Computed values

1. Ge3Si2 [C2/c], neutral Ge interstitial, 50-atom cell, Ge-rich: HSE06 (remark: doubtful: it includes the strain energy of another functional's geometry) formation energy 4.77 eV
2. GaZn2Au, (110)-oriented film, slab thickness of about 7 Å: HSE06 computed band gap 0.00 eV
3. Cu2Sc3 [P4/mmm]: r²SCAN+D3(BJ)-ATM computed band gap 0.00 eV
4. NbPtPd4 [Cmmm]: SCAN+rVV10 DOS within ~0.4 eV of E_F 0.672 states/eV per atom
5. Sc5AuCu4 [P4/mmm], (101) surface, 12.7 Å film: optB88-vdW (remark: doubtful: it includes the strain energy of another functional's geometry) γ_surf 1.66 J/m^2
6. CuBa2Ge2O7(100) [P-421m], 8.5 Å thick: PBEsol+U (remark: doubtful: it includes the strain energy of another functional's geometry) γ_surf 1.53 J/m^2
7. Y3Mg2Ca [P4/mmm]: PBEsol cell length a 3.747 Å, unit-cell parameter c 12.57 Å
8. BeZn7Te8 [Amm2], In substituting for Zn (site 1 of 4), 1 in 14: HSE06 (remark: doubtful: it includes the strain energy of another functional's geometry) substitution energy E_sub 1.65 eV
9. SnPt2SrAs(010) [P21/m], 6.7 Å thick: PBEsol DOS within ~0.2 eV of E_F 0.606 states/eV per atom
10. InPd3 [P63/mmc]: HISS computed band gap 0.00 eV
11. In2TlRbCl4 [P2/m]: r2SCAN Debye temperature derived from elastic moduli 127.0 K
12. Nb3Ti2CN4 [P-6m2], neutral Ti vacancy, 40-site supercell, all Δμ = 0 relative to the elemental phases: r2SCAN formation energy 3.53 eV
13. Mo2TiSe2Te4 [P3m1], neutral Mo vacancy (site 2 of 2), 36-site supercell: r²SCAN+rVV10 average nearest-neighbor outward relaxation at the defect site -0.061 Å, greatest distance moved by any host atom 0.101 Å
14. CuZrSc4 [P4/mmm], Pt atom occupying a Cu lattice site, 1/4 substitution: r²SCAN+rVV10+SOC DOS within ~0.4 eV of E_F 1.205 states/eV per atom
15. InPdCoHf [F-43m]: BLYP (remark: doubtful: the average over energy may be far from the value at the Fermi level itself, and can even change the other way) spin polarization near the Fermi level -9.47 %
16. Y4PdS2 [Cmcm], neutral C interstitial, 28-atom cell: r2SCAN greatest distance moved by any host atom 0.604 Å